First-principles data

AM05 predicts that Cs2TlBiF6 (Fm-3m) has a calculated band gap of 3.01 eV.